{"compound": "α-quartz SiO2", "space_group": "P3221", "system": "Ga on Si's site next to interstitial K, charge +1, spin 1/2, about C1 symmetry, nucleus: O with 2 Si at 1.60 to 1.63 Å, 2.52 Å from the atom with the most spin", "method": "HSE06", "remark": "HSE06, which gave the structure, may spread the hole too far", "local p-channel spin population (PAW-sphere projection) [electrons]": 0.059}
{"compound": "wurtzite AlN", "space_group": "P6₃mc", "system": "Ge-O pair (Ge_Al–O_N), charge -1, spin 1/2, about C1 symmetry, nucleus: N with 3 Al at 1.82 to 1.84 Å, 2.33 Å from the atom with the most spin", "method": "HSE06", "remark": "this charge is never the stable one", "local p-channel spin population (PAW-sphere projection) [electrons]": 0.078}
{"compound": "monoclinic HfO2", "space_group": "P21/c", "system": "Sr on Hf's site next to interstitial H, charge 0, spin 1/2, about C1 symmetry, nucleus: O with 2 Hf at 2.03 to 2.10 Å, 1 O at 2.08 Å and 1 Sr at 2.36 Å, with the most spin", "method": "HSE06", "remark": "this charge is never the stable one", "local p-channel spin population (PAW-sphere projection) [electrons]": 0.479}
{"compound": "A-type La₂O₃", "system": "Ge-Si pair (Ge_La–Si_La), charge +1, spin 1/2, about C1 symmetry, nucleus: O with 1 Ge at 1.80 Å and 3 La at 2.51 to 2.72 Å, 1.8 Å from the atom with the most spin, mean of 2 alike", "method": "HSE06", "remark": "this charge is never the stable one", "local p-channel spin population (PAW-sphere projection) [electrons]": 0.081}
{"compound": "wurtzite GaN", "space_group": "P6₃mc", "system": "Cd-P pair (Cd_Ga–P_N), charge 0, spin 1/2, about Cs symmetry, nucleus: N with 4 Ga at 1.94 to 1.96 Å, 3.17 Å from the atom with the most spin, mean of 2 alike", "method": "HSE06", "local p-channel spin population (PAW-sphere projection) [electrons]": 0.034}
{"compound": "monoclinic ZrO2", "space_group": "P21/c", "system": "Nb on Zr's site next to Y on Zr's site, charge +1, spin 1/2, about C1 symmetry, nucleus: O with 3 Zr at 2.07 to 2.19 Å, 2.68 Å from the atom with the most spin", "method": "HSE06", "local p-channel spin population (PAW-sphere projection) [electrons]": 0.056}
{"compound": "HfZrO4", "space_group": "Pc", "system": "Mg on Hf's site next to a vacancy of O, polar orthorhombic phase, Hf and Zr in alternate (001) planes, charge -1, spin 1/2, on the O site with 2 Hf and 1 Zr at a mean 2.11 Å, about C1 symmetry, nucleus: O with 2 Hf at 2.12 to 2.24 Å and 2 Zr at 2.15 to 2.23 Å, 2.23 Å from the atom with the most spin", "method": "HSE06", "local p-channel spin population (PAW-sphere projection) [electrons]": 0.005}
{"compound": "β-Ga₂O₃", "space_group": "C2/m", "system": "Ge-O pair (Ge_Ga–Oᵢ), charge 0, spin 1/2, on the Ga site with 4 O at a mean 1.84 Å, about C1 symmetry, nucleus: O with 1 Ge at 1.88 Å, 1 Ga at 1.99 Å and 1 O at 2.00 Å, part of the defect and with the most spin", "method": "HSE06", "remark": "this charge is never the stable one", "local p-channel spin population (PAW-sphere projection) [electrons]": 0.523}
{"compound": "c-In₂O₃", "system": "In-site Tc, charge +3, spin 1/2, on the In site with 6 O at a mean 2.19 Å, about C2 symmetry, nucleus: O with 1 Tc at 1.85 Å and 3 In at 2.34 to 2.42 Å, 1.85 Å from the atom with the most spin, mean of 2 alike", "method": "HSE06", "local p-channel spin population (PAW-sphere projection) [electrons]": 0.056}
{"compound": "corundum (Al₂O₃)", "system": "C-La pair (C_Al–La_Al), charge -2, spin 1/2, about C1 symmetry, nucleus: O with 3 Al at 1.77 to 1.83 Å, 2.43 Å from the atom with the most spin", "method": "HSE06", "local p-channel spin population (PAW-sphere projection) [electrons]": 0.043}
{"compound": "c-BN", "system": "C-O pair (C_B–O_N), charge -1, spin 1/2, about Cs symmetry, nucleus: N with 4 B at 1.54 to 1.59 Å, 2.42 Å from the atom with the most spin", "method": "HSE06", "local p-channel spin population (PAW-sphere projection) [electrons]": 0.007}
{"compound": "cubic Y2O3", "space_group": "Ia-3", "system": "Ge on Y's site next to Hf on Y's site, charge -1, spin 1/2, on the Y site with 6 O at a mean 2.28 Å and the Y site with 6 O at a mean 2.28 Å, about C1 symmetry, nucleus: O with 3 Y at 2.18 to 2.24 Å, 2.95 Å from the atom with the most spin", "method": "HSE06", "local p-channel spin population (PAW-sphere projection) [electrons]": 0.012}
{"compound": "antiferrodistortive SrTiO₃", "system": "Ti-site Ir, charge 0, spin 1/2, about C1 symmetry, nucleus: O with 1 Ir at 1.95 Å, 1 Ti at 2.00 Å and 3 Sr at 2.65 to 2.77 Å, 1.95 Å from the atom with the most spin", "method": "HSE06", "remark": "some of the distortion may be the host's own", "local p-channel spin population (PAW-sphere projection) [electrons]": 0.070}